Simulation summary

CaCoF4 (space group I41/a, no. 88) by DFT-PBEsol -> formation enthalpy -2.8 eV/atom
PbCd3Se4 (space group Cm, no. 8) by DFT-r2SCAN -> formation enthalpy -0.7 eV/atom
Cu2Ge3O8 (space group C2/m) by SevenNet-l3i5 (machine-learned potential) (remark: not the ground state) -> formation enthalpy -1.2 eV/atom
NaFeH3 (space group P63/mmc, no. 194) by PET-OMat-S (machine-learned potential) -> formation enthalpy -0.1 eV/atom